Calculations on CdZn4SeTe4 [R3m] (+1.2% biaxial strain in the (10-10) plane) with PBEsol yield a lowest Γ-point phonon frequency excluding acoustic modes (imaginary reported as negative) of 26.14 cm⁻¹.
Calculations on Be2Sn2P3As [C2] (-2.4% biaxial strain in the (001) plane) with PBEsol yield a lowest Γ-point phonon frequency excluding acoustic modes (imaginary reported as negative) of 87.61 cm⁻¹.
With PBEsol, we obtain for the lithium indium gallium telluride Li2InGaTe4 [I-42m] a lowest Γ-point phonon frequency excluding acoustic modes (imaginary reported as negative) of 44.56 cm⁻¹.
Calculations on the zirconium platinum gallium antimonide Zr2Pt2GaSb [I-42d] with HSE06 yield a lowest Γ-point phonon frequency excluding acoustic modes (imaginary reported as negative) of 103.0 cm⁻¹.